1. SrPdIn (space group Pnma), (001) surface, 8.5-Å-thick slab: vdW-DF3-opt2 work function 2.90 eV
2. gamma-Nb<sub>4</sub>N<sub>3</sub>, substitutional fluorine impurity at the nitrogen site (site 1 of 2), 1 out of 15: PBEsol density of states within about 0.4 eV of the Fermi level 0.435 states/eV per atom
3. SrTl<sub>2</sub>O<sub>2</sub> (space group R-3m): HSE06+D3(BJ) computed widest gap near the Fermi level 2.420 eV, computed gap between filled and empty levels 2.420 eV
4. ZrNiSi (space group Imm2), (100) surface, 3.9-Å-thick slab: MS1 (remark: doubtful: it includes the strain energy of another functional's geometry) surface energy 2.24 J/m2
5. AuBiTe (space group P2<sub>1</sub>3), (001) surface, 13.8-Å-thick slab: HSE06 density of states within about 0.2 eV of the Fermi level 0.351 states/eV per atom
6. TiMo<sub>3</sub>Ge<sub>7</sub>Si (space group Pm): PBEsol density of states within about 0.4 eV of the Fermi level 0.419 states/eV per atom
7. HfZr<sub>2</sub>N (space group Immm), neutral hafnium vacancy, 36-site supercell, all Δμ = 0 relative to the elemental phases: SevenNet-l3i5 (machine-learned potential) defect formation energy 2.54 eV
8. chalcopyrite cadmium silicon arsenide (space group I-42d), substitutional calcium impurity at the cadmium site, 1 out of 8: HSE06 computed widest gap near the Fermi level 1.448 eV, computed gap between filled and empty levels 1.448 eV; vs experiment: undoped CdSiAs2 (chalcopyrite, I-42d): band gap 1.55 eV (298 K, direct)
9. Hf<sub>2</sub>Au<sub>3</sub> (space group P4/nmm), (101) surface, 10.2-Å-thick slab: MACE-MPA-0 (machine-learned potential) surface energy 1.59 J/m2
10. Hf2Ni3CuAl2 (space group P3m1), (11-20) surface, 10.2 Å film: r2SCAN surface energy 2.27 J/m2
11. Cs4BeP2 (space group R-3m), (10-10) surface, 5.2 Å film: HISS+SOC ionization energy 1.49 eV
12. tetragonal SiS2 (space group I-42d), Mn substituting for Si, 1 in 8: CAM-B3LYP (remark: doubtful) computed widest gap near the Fermi level 1.702 eV
13. MnCu<sub>3</sub>Te<sub>4</sub> (space group P-43m): r2SCAN (remark: doubtful) energy of formation -0.21 eV/atom
14. SrHgAs<sub>2</sub>O<sub>7</sub> (space group P-1), substitutional nitrogen impurity at the oxygen site (site 4 of 7), 1 out of 28: HSE06 computed widest gap near the Fermi level 2.780 eV, computed gap between filled and empty levels 2.780 eV, net spin moment of the cell 1 μB, largest spin moment on one atom 0.635 μB
15. CsNiI<sub>3</sub> (space group P6<sub>3</sub>/mmc), (10-10) surface, 20.5-Å-thick slab: HSEsol (remark: not the ground state) ionization energy 5.52 eV
16. NbW<sub>6</sub>Mo<sub>5</sub> (space group Immm), neutral tungsten vacancy (next to 6 Mo and 2 Nb), supercell size: 24 atoms: r2SCAN+SOC density of states within about 0.4 eV of the Fermi level 0.530 states/eV per atom